Calculated properties

Formula, Symmetry, Case, Functional, Remark, Result
formation of solid tungsten from WCl6(g) and 3 H2(g) with release of 6 HCl(g), -, -, optB88-vdW//rev-vdW-DF2, "this method missed its lab check, putting depositions too far uphill", "ΔE_el for the reaction 1.68 eV; Gibbs reaction energy at 200 °C, all gases at 1 bar each 0.11 eV; Gibbs reaction energy at 300 °C, all gases at 1 bar each -0.22 eV; Gibbs reaction energy at 400 °C, all gases at 1 bar each -0.54 eV"
Al(C2H5)3 adsorbate on Al-terminated Al3Ti(110) bearing 17.9 Ti atoms nm⁻², -, simulation cell of 1.4 nm² in the surface plane, r2SCAN+rVV10//rev-vdW-DF2, the same calculation in rev-vdW-DF2 missed its lab check on clean surfaces; may include the slab's own magnetism; the program warned about an electronic state; an adsorbed state may be short-lived; it may split as it lands, "adsorption energy, with more negative values meaning stronger binding -4.08 eV"
the aqueous cleavage of the Ge-Si bond of GeH(SiH3)(OH)-SiH3 (a cluster model of SiGe) by water (helped by NH3), -, "3 further explicit waters, etchant at 1 mol/L, an alternative to the lowest path found, direct path with no adduct", ωB97M-V/C-PCM//B3LYP-D4, this method missed its lab check; ωB97M-V's barriers for Ge and SiGe are far above those from measured etch rates, "ΔG‡(25 °C, largest rise from reactants or any earlier minimum) 127.6 kJ/mol"
T-phase (P42/nmc) HfO2 (101) film with 6 layers of metal ions and vacuum on both sides, -, "indexed on a 3.6 × 3.6 × 5.2 Å cell, with 2 H2O taken up on each face, doped with 2 N for O and 1 O vacancy per 45 Å² cell, dopants in the outermost cation layer at the face with the lower vacuum level before doping", r2SCAN+rVV10, not checked against measurements; the doped film is only metastable; sensitive to the arrangement of H, "mean change on doping in the bond vectors of cation layer 1, counted from the face with the higher vacuum level before doping 0.02 Å; mean change on doping in the bond vectors of cation layer 2, counted from the face with the higher vacuum level before doping 0.11 Å; mean change on doping in the bond vectors of cation layer 3, counted from the face with the higher vacuum level before doping 0.30 Å; mean change on doping in the bond vectors of cation layer 4, counted from the face with the higher vacuum level before doping 0.46 Å; mean change on doping in the bond vectors of cation layer 5, counted from the face with the higher vacuum level before doping 0.57 Å; mean change on doping in the bond vectors of cation layer 6, counted from the face with the higher vacuum level before doping 0.72 Å"
amorphous Ga2O3, -, "O atom (bonded to 3 Ga; 2.89 Å from the defect) (the lower in coupling of 2 such) at an O vacancy holding one H (charge +1; as H on metal; the missing O was bonded to 3 Ga; nearest metals Ga at 1.7 Å, Ga at 1.9 Å, Ga at 2.8 Å, Ga at 2.9 Å and Ga at 3.2 Å)", LAK on r2SCAN geometries, such values missed their lab check; a learned potential made the glass, C_Q(¹⁷O) 4.61 MHz
antiparallel bilayer of MoGe2N4 in AbBcBbA BaAcAaB stacking, -, "site order: bottom to top, uppercase = anion", optB86b-vdW, not checked against measurements, vdW gap d_vdW (atomic plane to atomic plane) 2.776 Å; rigid-layer shear mode frequency 21.4 cm⁻¹; layer-breathing mode (LBM) frequency for rigid layers 30.1 cm⁻¹
clean Rh(111), -, "band of the antisymmetric deformation of CH3 bonded to O (2 modes per cell) at the reacting site before the step OMe* + H* → MeOH (earlier: MeOH dissociates at a bond to H), lateral cell size 1.0 nm²", DFT-PBEsol, such values missed their lab check in r2SCAN+rVV10, harmonic vibrational frequency (intensity-weighted average) 1399 cm⁻¹
wurtzite-type Zn0.67Mg0.33O containing Ga at 8.33% of cation sites and charge-balancing cation vacancies at 4.17% of cation sites, -, "zero pressure, one Zn26Mg16Ga4O48 SQS", DFT-PBEsol, not checked against measurements, c-axis longitudinal acoustic velocity with piezoelectric stiffening 6.18 km/s
gaseous InH2Et, -, name: ethyldihydridoindium, G0W0@ωB97X-D3(BJ)//ωB97X-D3(BJ), not checked against measurements, "E_B of occupied level 2 (numbered from the HOMO, degenerate levels grouped) 10.4 eV; E_B of occupied level 3 (numbered from the HOMO, degenerate levels grouped) 12.6 eV; E_B of occupied level 4 (numbered from the HOMO, degenerate levels grouped) 12.9 eV; E_B of occupied level 5 (numbered from the HOMO, degenerate levels grouped) 13.7 eV; E_B of occupied level 6 (numbered from the HOMO, degenerate levels grouped) 14.8 eV; E_B of occupied level 7 (numbered from the HOMO, degenerate levels grouped) 15.2 eV"
NiCp(NO) adsorbed on Si-terminated NiSi2(111) precovered with 15.6 Ni per nm², -, simulation cell of 1.15 nm² in the surface plane, optB88-vdW//rev-vdW-DF2, the same calculation in rev-vdW-DF2 missed its lab check on clean surfaces, "adsorption energy, with more negative values meaning stronger binding -2.44 eV"
clean (110) surface of GaAs, -, "reaction PH2C(CH3)3(g) → PHC(CH3)3* + H* (dissociative adsorption; PHC(CH3)3 goes to the As atom and H to the Ga atom) at two top atoms that face each other across a trough (bare Ga and bare As), 1.35 nm² slab cell", rev-vdW-DF2//r2SCAN+rVV10, r2SCAN+rVV10 missed its lab check on barriers; a higher saddle may lie on the way, "activation barrier relative to the adsorbed state 1.16 eV; transition-state energy relative to the separated reactants 0.16 eV; E_a,rev 0.29 eV"
O vacancy with 2 added H atoms near the amorphous HfO2/amorphous Al2O3 interface, -, "depth in a-Al2O3 = 0.1 Å, relative to interface 1", DFT-r2SCAN, one site in one model; not checked against measurements, "interstitial-H binding energy (positive if bound) relative to 2 separate H_i 5.8 Å into amorphous HfO2, Fermi energy at the a-HfO2 CBM 0.29 eV"
a single Ru adatom at an A step (with a square microfacet) of Au(111), -, -, RPBE, "the same calculation in r2SCAN+rVV10 missed its lab check on barriers; the adatom is metastable, as it's lower once it enters or rearranges the surface", "energy barrier for adatom hops across the upper terrace 0.185 eV; activation energy for adatom hopping along the foot of the step 0.638 eV; activation energy for hopping down over the step edge, starting at the upper edge 0.538 eV; Ehrlich–Schwoebel barrier for hopping (step-descent saddle energy minus terrace saddle energy) 0.328 eV; activation energy for step descent via the exchange mechanism, starting at the upper edge 0.005 eV; Ehrlich–Schwöbel barrier via atomic exchange (saddle-point energy at the step minus that on the terrace) -0.205 eV"
wurtzite ZnO with Li on 4.17% of the cation sites and compensating vacancies on 2.08% of the O sites, -, "stress-free, one quasi-random Zn46Li2O47 cell", r2SCAN+rVV10, not checked against measurements, "ε_11^S (static, ⊥ c) 8.55; ε_zz (static, z ∥ c) at constant strain 9.43"
acid hydrolysis of the Ge-H bond of GeH2(SiH3)-H (a cluster model of SiGe) with H3O⁺ in aqueous solution, -, "3 extra explicit H2O, [etchant] = 1 M, direct route, no adduct", PBE0-D3(BJ)/SMD//B3LYP-D4, this method missed its lab check; ωB97M-V's barriers for Ge and SiGe are far above those from measured etch rates, "ΔG‡(25 °C, largest rise from reactants or any earlier minimum) 143.4 kJ/mol; lg(k/s⁻¹) per bond from Eyring theory at 25 °C and c(etchant) = 1 mol/L -12.3"
perovskite CaTiO3 with 2 K at Ca sites and 2 Nb at Ti sites among 8 formula units, -, "quasi-random site occupation (one cell), zero-stress geometry", DFT (LDA), not checked against measurements; the perovskite cell's tilts and polarity may come from its cation order, total energy relative to the perovskite end members (0.75 CaTiO3 + 0.25 KNbO3) 117.5 meV per formula unit
α-Al2O3, -, "Zr_Al-Zr_Al, charge -1, spin 1/2, about Ci symmetry, nucleus: Al with 6 O at 1.85 to 2.00 Å, 2.91 Å from the atom with the most spin, mean of 2 alike", PBEsol on HSE06 geometries, the isotropic part lacks core polarization, isotropic ²⁷Al HFCC 9.74 MHz; axial part b of the aluminum-27 hyperfine interaction (A∥ = A_iso + 2b) 0.40 MHz
reaction EtCpH* → (EtCp)* + H* on Al-terminated NiAl(100), -, EtCpH: 1-ethylcyclopentadiene, rev-vdW-DF2, -, "transition-state C–H bond length for the bond being broken 1.66 Å; absolute value of the transition-state imaginary frequency, frozen slab 636 cm⁻¹; net Bader charge on the adsorbate in the activated complex -1.54 e; ZPVE correction to the forward barrier height -0.12 eV"
the gas-phase protolysis BCl(OCH3)2 + CH3OH → B(OCH3)3 + HCl, -, -, transition-state theory with Eckart tunneling on r2SCAN-D4//ωB97X-D3(BJ), the same calculation in ωB97M-V missed its lab check on rates, log10(k_∞/cm³ molecule⁻¹ s⁻¹) at 100 °C -17.5; log10(k_∞/cm³ molecule⁻¹ s⁻¹) at 200 °C -17.0; log10(k_∞/cm³ molecule⁻¹ s⁻¹) at 300 °C -16.6; log10(k_∞/cm³ molecule⁻¹ s⁻¹) at 400 °C -16.3
cleavage of the Si-H bond of SiH2(GeH3)-H (a cluster model of SiGe) by OH⁻ with N(CH3)4⁺ in aqueous solution, -, "with 3 extra waters treated explicitly, 1 mol L⁻¹ preassembled etchant, via an associative path other than the lowest path identified", r2SCAN-D4/SMD//B3LYP-D4, this method missed its lab check, "ΔG‡(25 °C, largest rise from reactants or any earlier minimum) 61.4 kJ/mol"
polar o-ZrO2 with 6.25% of the cations replaced by Ce, -, "Zr30Ce2O64 SQS (one configuration), (001) film strained biaxially by +2%, collective polarization reversal, anions crossing the cation planes, Pbcm-mediated", DFT (LDA), not checked against measurements, "ferroelectric switching energy barrier 127.7 meV per formula unit; relative energy of the reversed state (initial state = 0, dopants not redistributed) -0.1 meV per formula unit; ferroelectric polarization P_s along c, half of the total reversal 2P_s 69.4 μC/cm²"
"hydroxylated monoclinic ZrO2(-111), with 4.5 bridging OH per nm²", -, "reaction O-H* + ZrCp(NMe2)3 → O-Zr(NMe2)3* + CpH (first ligand exchange), 1.33 nm² cell", HSE06-D3(BJ)//r2SCAN+rVV10, r2SCAN+rVV10 missed its lab check on barriers; a higher saddle may lie on the way; the saddle covers only a later part of the step; the saddle covers only part of the step, activation energy of the reverse reaction starting from the adsorbed products 0.79 eV
InGaZnO4, P2/m, "point defect Rh_Ga, Ga and Zn ordered in rows, charge 0, spin 1, about Cs symmetry, nucleus: Zn with 4 O at 1.97 to 1.99 Å, 3.36 Å from the atom with the most spin, mean of 2 alike", DFT-HSE06, -, ⁶⁷Zn electric quadrupole coupling e²qQ/h 5.30 MHz; quadrupole asymmetry parameter 0.79; site spin magnetisation (Voronoi-cell integration) 0.008 electrons; s-orbital spin population in the atom's PAW sphere 0.001 electrons; p contribution to the site's PAW-sphere spin magnetisation 0.002 electrons; d-projected spin magnetization within the atom's PAW sphere 0.005 electrons
tetragonal ZrO2 in P42/nmc with non-compensating O vacancies at 1.56% of the O sites, -, "in its most stable orientation for a coherent match to the (111) plane of the polar polymorph under +2% biaxial strain, Zr32O63 supercell", DFT-r2SCAN, the same calculation in r2SCAN+rVV10 missed its lab check; the tetragonal cell has distorted in this method, "energy difference from the polar Pca2_1 film, E − E_film(Pca2_1) 18.0 meV per formula unit"
amorphous indium-zinc oxide (5:1 In:Zn), -, "O atom (bonded to 3 In and 1 Zn; to 2 In and 1 Zn without the defect; 3.65 Å from the defect) at an O vacancy (charge +2; the missing O was bonded to 3 In; nearest metals In at 2.2 Å, In at 2.4 Å, In at 2.7 Å, Zn at 2.9 Å and In at 3.4 Å)", DFT-r2SCAN, "not checked against measurements; a learned potential made the glass; without the cell's charged background, about 0.2 eV higher per unit of positive charge; with the core hole its sign may differ", initial-state ΔBE(O 1s) vs. the O mean in the defect-free film 0.36 eV; change in the atom's initial-state O 1s binding energy on introducing the defect 0.07 eV
β-Si3N4(0001) with respective NH2 and NH surface densities of 6.0 and 6.0 nm⁻², -, "reaction N-H* + Nb(OEt)5 → N-Nb(OEt)4* + EtOH (first ligand exchange), periodic cell with a 1.50 nm² cross section", RPBE//r2SCAN+rVV10, not checked against measurements, "reactant adsorption energy (negative if bound) 0.88 eV; reaction energy from separated reactants to separated products 1.04 eV; ΔE_rxn (separated reactants → separated products, best site found) 0.99 eV; reaction energy from isolated reactants to adsorbed products (before desorption) 1.48 eV; E_des of the gas-phase product -0.44 eV"
"Si-Si back-bond oxidation of corner Si(OH)-Si on an H-saturated Si10 cluster mimicking a (111) silicon face, by H2O2 and NH3 in water", -, "3 additional explicit water molecules, 1 M preassociated etchant, stepwise oxidation", ωB97M-V/C-PCM//B3LYP-D4, "this method missed its lab check; no saddle was found, so a constrained structure stands in for it; in ωB97M-V/SMD it lies below a neighboring minimum, so is no barrier from that side", free energy of the second transition state (Si–Si bond breaking) with respect to the isolated reactants at 25 °C 56.6 kJ/mol
α-quartz GeO2, P3121, "P_Ge-Y_Ge, charge +1, spin 1/2, about C1 symmetry, nucleus: Y with 6 O at 2.04 to 3.00 Å, part of the defect, 2.48 Å from the atom with the most spin", DD-PBE0 on HSE06 geometries, "a lower, rearranged state exists", site spin magnetisation (Voronoi-cell integration) -0.006 electrons
interstitial hydrogen in amorphous indium tin zinc oxide (In:Sn:Zn = 3:1:2), -, -, HSE06 (relaxed in HSE06) + transition-state theory with r2SCAN prefactors, "a learned potential made the glass; the activation energy is too high, to judge by measurements on In-Ga-Zn oxides", "inter-sample standard deviation of the diffusivity activation energy, charge state +1, between 100 and 400 °C 0.06 eV"
interstitial oxygen in amorphous indium gallium zinc oxide (In:Ga:Zn = 4:1:1), -, "at a site where it rests at charge 0 as a peroxide ion, with O bonded to Ga at 2.00 Å, In at 2.26 Å, Zn at 2.30 Å, and O bonded to Zn at 1.99 Å, Ga at 2.03 Å, In at 2.28 Å, Fermi level at the conduction band minimum, against ½O2", HISS, "a learned potential made the glass; not checked against measurements, and a related check on crystals missed; one site in one model; includes a lasting rearrangement of the glass", ΔE_f (charge 0) 1.05 eV; ΔE_f (charge -2) -2.10 eV
"one hafnium atom on an unsupported 1T-HfS2 monolayer with two sulfur vacancies, one on each side, at the closest possible distance", -, "as adsorbed, periodic sheet model with 46 atoms", r2SCAN+rVV10, -, HOMO energy relative to the vacuum level on the atom's side -4.64 eV; E_LUMO vs. vacuum level on the side with the atom -4.25 eV
amorphous indium-zinc oxide (1:5 In:Zn), -, "O atom (bonded to 2 In and 3 Zn; 3.53 Å from the defect) at interstitial H (charge +1; as a hydroxyl; nearest metals Zn at 2.3 Å, Zn at 2.4 Å, Zn at 2.5 Å, Zn at 2.6 Å and Zn at 3.1 Å)", DFT-r2SCAN, "such values missed their lab check; a learned potential made the glass; the sign means little, as η is near 1", C_Q(¹⁷O) 1.16 MHz; η (EFG) 0.92